Calculated properties

At the DFT-PBEsol level, SnPb₃ (Pm3̄m) shows a cell volume per atom of 29 A^3/atom.
At the DFT (r2SCAN) level, Ca2CdTeO6 (Fm-3m) shows a cell volume per atom of 13 A^3/atom.
According to DFT (LDA), NaGaGeS₄ (I4̄) has a cell volume per atom of 23 A^3/atom.
At the r²SCAN-L level, YFCl₂ (C2/c) shows a cell volume per atom of 20 A^3/atom.
At the vdW-DF3-opt2 level, GaAlPN (P3m1) shows a cell volume per atom of 16 A^3/atom.
At the DFT-PBEsol level, MgZn5S6 (P3m1) shows a cell volume per atom of 20 A^3/atom.
According to DFT-PBEsol, CrIr3 (Pm-3m) (+0.75% biaxial strain in the (110) plane) has a cell volume per atom of 14 A^3/atom.
At the DFT (r2SCAN) level, SnGeSi₆ (Pmm2) shows a cell volume per atom of 22 A^3/atom.